Simulation summary

PBEsol (partly with r²SCAN force constants) + T-matrix and Boltzmann transport run on cubic diamond (C), Ir on a lattice site (Ir_C), charge state -1, free-carrier scattering neglected (remark: the same calculation in r2SCAN missed its lab check on dopants that give free carriers; from a small supercell, whose images affect the defect strongly; the force constants are rough) finished: κL at room temperature with 1 × 10¹⁷ defects/cm³ = 2270 W/(m·K), lattice thermal conductivity κL (300 K, 1e18 defects/cm³) = 2050 W/(m·K), lattice heat conductivity for 1 × 10¹⁹ defects per cubic centimeter at room temperature = 1240 W/(m·K), lattice heat conductivity for 1 × 10²⁰ defects per cubic centimetre at room temperature = 350 W/(m·K)
HSE06 (partly with r²SCAN force constants) + T-matrix and Boltzmann transport run on ZnTe in F-43m, #216, Sb-on-Te substitution (Sb_Te), charge state -1, free-carrier scattering neglected (remark: the same calculation in r2SCAN missed its lab check on dopants that give free carriers; the defect's scattering is probably a little low; the change in the bonds probably reaches beyond the atoms calculated) finished: κL at room temperature with 1 × 10¹⁷ defects/cm³ = 17.9 W/(m·K), lattice thermal conductivity κL (300 K, 1e18 defects/cm³) = 17.9 W/(m·K), lattice heat conductivity for 1 × 10¹⁹ defects per cubic centimeter at room temperature = 17.9 W/(m·K), lattice heat conductivity for 1 × 10²⁰ defects per cubic centimetre at room temperature = 17.1 W/(m·K), phononic thermal conductivity at room temperature with 1 × 10²¹ defects per cubic centimetre = 13.1 W/(m·K)
PBEsol (partly with r²SCAN force constants) + T-matrix and Boltzmann transport run on zinc blende AlSb, S-on-Sb substitution (S_Sb), 1E20 defects/cc, defect charge +1, free-carrier scattering off (remark: the same calculation in r2SCAN missed its lab check on dopants that give free carriers; the defect's scattering is probably a little low) finished: lattice thermal conductivity κL at room temperature including only the force-constant perturbation of the defect = 31.9 W/(m·K)
HSE06 (partly with r²SCAN force constants) + T-matrix and Boltzmann transport run on α-Ga2O3, La-on-Ga substitution (La_Ga), charge state 0, optimized geometry with off-center La, 1E20 defects/cc, directional average (remark: the same calculation in r2SCAN missed its lab check; the change in the bonds probably reaches beyond the atoms calculated) finished: κL (300 K, defect mass perturbation only) = 13.8 W/(m·K), lattice thermal conductivity κL at room temperature including only the force-constant perturbation of the defect = 12.9 W/(m·K)
PBEsol (partly with r²SCAN force constants) + T-matrix and Boltzmann transport run on ZnInGaO4 in R3m, #160, Mn-on-Zn substitution (Mn_Zn), ordered approximant, 1e20 defects/cc, each with charge +1 and 4 unpaired e⁻, excl. free-carrier scattering, directional avg. (remark: the same calculation in r2SCAN missed its lab check on dopants that give free carriers; the defect's scattering is probably a little low; leaves out scattering by the defect's spin or reorientation; the real, disordered material conducts heat much less well) finished: phonon thermal conductivity kph at room temperature for a Casimir length of 20 nm = 4.96 W/(m·K), phonon thermal conductivity kph at room temperature for a Casimir length of 100 nm = 8.56 W/(m·K), phonon thermal conductivity kph at room temperature for a Casimir length of 1000 nm = 14.4 W/(m·K)
PBEsol (partly with r²SCAN force constants) + T-matrix and Boltzmann transport run on zinc blende InP in F-43m, #216, As-on-In substitution (As_In), net charge: +1, unpaired electrons: 1, free-carrier scattering omitted (remark: the same calculation in r2SCAN missed its lab check on dopants that give free carriers; the defect's scattering is probably a little low; leaves out scattering by the defect's spin or reorientation; from a small supercell, whose images affect the defect strongly) finished: κL at room temperature with 1 × 10¹⁷ defects/cm³ = 50.9 W/(m·K), lattice thermal conductivity κL (300 K, 1e18 defects/cm³) = 48.8 W/(m·K), lattice heat conductivity for 1 × 10¹⁹ defects per cubic centimeter at room temperature = 37.6 W/(m·K), lattice heat conductivity for 1 × 10²⁰ defects per cubic centimetre at room temperature = 19.1 W/(m·K), phononic thermal conductivity at room temperature with 1 × 10²¹ defects per cubic centimetre = 7.73 W/(m·K)
r²SCAN + T-matrix and Boltzmann transport run on MgO in Fm-3m, #225, Cu interstitial (Cu_i), net charge: +2, unpaired electrons: 1, free-carrier scattering omitted (remark: this method missed its lab check on dopants that give free carriers; the defect's scattering is probably a little low; leaves out scattering by the defect's spin or reorientation; may not be converged in the phonon mesh) finished: κL at room temperature with 1 × 10¹⁷ defects/cm³ = 53.7 W/(m·K), lattice thermal conductivity κL (300 K, 1e18 defects/cm³) = 53.0 W/(m·K), lattice heat conductivity for 1 × 10¹⁹ defects per cubic centimeter at room temperature = 48.1 W/(m·K), lattice heat conductivity for 1 × 10²⁰ defects per cubic centimetre at room temperature = 29.9 W/(m·K), phononic thermal conductivity at room temperature with 1 × 10²¹ defects per cubic centimetre = 9.29 W/(m·K)
r²SCAN + T-matrix and Boltzmann transport run on rutile GeO2, Al interstitial (Al_i), direction-averaged, defect charge +3, carrier-phonon scattering not included (remark: this method missed its lab check on dopants that give free carriers; the defect's scattering is probably a little low) finished: κL at room temperature with 1 × 10¹⁷ defects/cm³ = 53.5 W/(m·K), lattice thermal conductivity κL (300 K, 1e18 defects/cm³) = 52.9 W/(m·K), lattice heat conductivity for 1 × 10¹⁹ defects per cubic centimeter at room temperature = 48.3 W/(m·K), lattice heat conductivity for 1 × 10²⁰ defects per cubic centimetre at room temperature = 31.2 W/(m·K), phononic thermal conductivity at room temperature with 1 × 10²¹ defects per cubic centimetre = 12.5 W/(m·K)
PBEsol (partly with r²SCAN force constants) + T-matrix and Boltzmann transport run on bixbyite In2O3, Be-on-In substitution (Be_In), In site with C2 symmetry, +3 charge state, Be off-center, free-carrier scattering neglected, defect concentration 1×10²⁰ cm⁻³ (remark: the same calculation in r2SCAN missed its lab check on dopants that give free carriers; the defect's scattering is probably a little low) finished: phonon thermal conductivity kph at room temperature for a Casimir length of 20 nm = 2.94 W/(m·K), phonon thermal conductivity kph at room temperature for a Casimir length of 100 nm = 4.56 W/(m·K), phonon thermal conductivity kph at room temperature for a Casimir length of 1000 nm = 7.49 W/(m·K)
r²SCAN + T-matrix and Boltzmann transport run on zinc-blende GaSb in F-43m, interstitial H, charge -1, no free-carrier scattering, 1e20 defects/cm³ (remark: this method missed its lab check on dopants that give free carriers; the defect's scattering is probably a little low) finished: phonon thermal conductivity kph at room temperature for a Casimir length of 20 nm = 3.51 W/(m·K), phonon thermal conductivity kph at room temperature for a Casimir length of 100 nm = 6.67 W/(m·K), phonon thermal conductivity kph at room temperature for a Casimir length of 1000 nm = 12.0 W/(m·K)
r²SCAN + T-matrix and Boltzmann transport run on alpha-Al2O3, Fe interstitial (Fe_i), neutral defect with 2 unpaired electrons, directionally averaged (remark: this method missed its lab check; leaves out scattering by the defect's spin or reorientation; may not be converged in the phonon mesh) finished: κL at room temperature with 1 × 10¹⁷ defects/cm³ = 39.5 W/(m·K), lattice thermal conductivity κL (300 K, 1e18 defects/cm³) = 39.2 W/(m·K), lattice heat conductivity for 1 × 10¹⁹ defects per cubic centimeter at room temperature = 36.7 W/(m·K), lattice heat conductivity for 1 × 10²⁰ defects per cubic centimetre at room temperature = 26.0 W/(m·K), phononic thermal conductivity at room temperature with 1 × 10²¹ defects per cubic centimetre = 11.3 W/(m·K)
HSE06 (partly with r²SCAN force constants) + T-matrix and Boltzmann transport run on wurtzite ZnO, Mg interstitial (Mg_i), direction-averaged, defect charge +2, carrier-phonon scattering not included (remark: the same calculation in r2SCAN missed its lab check on dopants that give free carriers; the defect's scattering is probably a little low; rough, as an atom is too loosely held to be harmonic) finished: κL at room temperature with 1 × 10¹⁷ defects/cm³ = 54.1 W/(m·K), lattice thermal conductivity κL (300 K, 1e18 defects/cm³) = 53.3 W/(m·K), lattice heat conductivity for 1 × 10¹⁹ defects per cubic centimeter at room temperature = 48.4 W/(m·K), lattice heat conductivity for 1 × 10²⁰ defects per cubic centimetre at room temperature = 29.5 W/(m·K), phononic thermal conductivity at room temperature with 1 × 10²¹ defects per cubic centimetre = 8.32 W/(m·K)
r²SCAN + T-matrix and Boltzmann transport run on bromellite (BeO), P-on-Be substitution (P_Be), direction-averaged, defect charge +1, carrier-phonon scattering not included (remark: this method missed its lab check on dopants that give free carriers; the defect's scattering is probably a little low) finished: κL at room temperature with 1 × 10¹⁷ defects/cm³ = 352 W/(m·K), lattice thermal conductivity κL (300 K, 1e18 defects/cm³) = 343 W/(m·K), lattice heat conductivity for 1 × 10¹⁹ defects per cubic centimeter at room temperature = 281 W/(m·K), lattice heat conductivity for 1 × 10²⁰ defects per cubic centimetre at room temperature = 114 W/(m·K), phononic thermal conductivity at room temperature with 1 × 10²¹ defects per cubic centimetre = 24.8 W/(m·K)
HSE06 (partly with r²SCAN force constants) + T-matrix and Boltzmann transport run on 4H-SiC in P6_3mc, #186, Fe-on-C substitution (Fe_C), 4H polytype, quasi-cubic (k) C site, charge state +1, 1 unpaired electron, Fe relaxed off-site into an interstitial-beside-vacancy configuration, no free-carrier scattering, direction-averaged (remark: the same calculation in r2SCAN missed its lab check on dopants that give free carriers; the defect's scattering is probably a little low; leaves out scattering by the defect's spin or reorientation; may not be converged in the phonon mesh; rough, as it's largely extrapolated to long waves; from a small supercell, whose images affect the defect strongly) finished: phononic thermal conductivity at room temperature with 1 × 10²¹ defects per cubic centimetre = 60.9 W/(m·K)
PBEsol (partly with r²SCAN force constants) + T-matrix and Boltzmann transport run on β-Si3N4 in P6_3/m, #176, Pb-on-Si substitution (Pb_Si), direction-averaged, at a neutral defect density of 1e20 cm^-3 (remark: the same calculation in r2SCAN missed its lab check; this method makes the pure crystal's conductivity far too high) finished: phonon thermal conductivity kph at room temperature for a Casimir length of 20 nm = 15.4 W/(m·K), phonon thermal conductivity kph at room temperature for a Casimir length of 100 nm = 25.7 W/(m·K), phonon thermal conductivity kph at room temperature for a Casimir length of 1000 nm = 34.1 W/(m·K)
HSE06 (partly with r²SCAN force constants) + T-matrix and Boltzmann transport run on diamond cubic Si, Ta interstitial (Ta_i), net charge: +2, unpaired electrons: 3, free-carrier scattering omitted (remark: the same calculation in r2SCAN missed its lab check on dopants that give free carriers; leaves out scattering by the defect's spin or reorientation) finished: κL at room temperature with 1 × 10¹⁷ defects/cm³ = 172 W/(m·K), lattice thermal conductivity κL (300 K, 1e18 defects/cm³) = 162 W/(m·K), lattice heat conductivity for 1 × 10¹⁹ defects per cubic centimeter at room temperature = 118 W/(m·K), lattice heat conductivity for 1 × 10²⁰ defects per cubic centimetre at room temperature = 49.9 W/(m·K)
r²SCAN + T-matrix and Boltzmann transport run on wurtzite AlN, Co-on-Al substitution (Co_Al), +2 charge state, 1 × 10²⁰ defects per cm³, excluding scattering by free carriers, isotropic average (remark: this method missed its lab check on dopants that give free carriers) finished: κL (300 K, defect mass perturbation only) = 219 W/(m·K)
PBEsol (partly with r²SCAN force constants) + T-matrix and Boltzmann transport run on hexagonal InN, Ta-on-In substitution (Ta_In), +2 charge state, 1 × 10²⁰ defects per cm³, excluding scattering by free carriers, isotropic average (remark: the same calculation in r2SCAN missed its lab check on dopants that give free carriers; from a small supercell, whose images affect the defect strongly; the host's gap nearly or wholly closes in this functional) finished: κL (300 K, defect mass perturbation only) = 79.2 W/(m·K)